Computed values

Crystal, Space group, Case, Functional, Remark, Result
single H-for-Si substitution 0.6 Å beneath the terminating Ni layer of δ-Ni₂Si(100), -, "axes b < a < c, H sits at the side of the vacancy, whose formation is included", RPBE on rescaled rev-vdW-DF2 geometries, the same calculation in rev-vdW-DF2 missed its lab check on pure metals, segregation energy ΔE_seg referenced to a like site 3.5 Å beneath the surface (negative values favour this site) 0.12 eV
"Sc_Co in CoSi(100) (Co/Si-terminated, site depth 3.0 Å)", -, -, BEEF-vdW on rescaled rev-vdW-DF2 geometries, the same calculation in rev-vdW-DF2 missed its lab check on pure metals, segregation energy ΔE_seg referenced to a like site 4.3 Å beneath the surface (negative values favour this site) -0.76 eV
BAs, F4̄3m, "interstitial lithium at a coherent (111) twin boundary, twinned by rotation, not reflection, net charge +1", PBEsol on rescaled r2SCAN geometries (VASP), not checked against measurements; uncertain by about 0.005 eV from the potential step across the fault, "minimum segregation energy over sites in the planar fault, for the side of the polar fault on which the defect has the lower energy, negative if bound to the fault 0.018 eV; dopant segregation energy at the most favorable site near the fault, taken from the side of the polar fault with the lower dopant energy, negative values meaning segregation is favored -0.001 eV"
Pt, Fm3̄m, Rh substituting for Pt at an intrinsic stacking fault (ISF) on (111), RPBE on r2SCAN geometries, not checked against measurements; this method finds another magnetic state, "E_seg at the site nearest the fault plane, negative for binding 0.019 eV; E_seg at the most stable site near the fault, negative for binding -0.014 eV"
ZnS, F4̄3m, "In substituting for Zn at an intrinsic stacking fault (ISF) on (111), charge state +1", HSE06 on r2SCAN geometries, not checked against measurements, "dopant segregation energy at the site closest to the fault plane, taken from the side of the polar fault with the lower dopant energy, negative values meaning segregation is favored -0.008 eV"
Sc-terminated ScSi(010) surface with one Sc atom at 2.6 Å depth replaced by Mg, -, b > a > c, RPBE on rescaled rev-vdW-DF2 geometries, "the same calculation in rev-vdW-DF2 missed its lab check on pure metals; run without spin, though it may be magnetic; reference state: run without spin, though it may be magnetic", segregation energy ΔE_seg referenced to a like site 4.8 Å beneath the surface (negative values favour this site) 0.00 eV
Al-terminated NiAl(100) with one Al atom in the surface plane replaced by Nb, -, -, r2SCAN+rVV10 on rescaled rev-vdW-DF2 geometries, the same calculation in rev-vdW-DF2 missed its lab check on pure metals, segregation energy ΔE_seg referenced to a like site 5.7 Å beneath the surface (negative values favour this site) -0.56 eV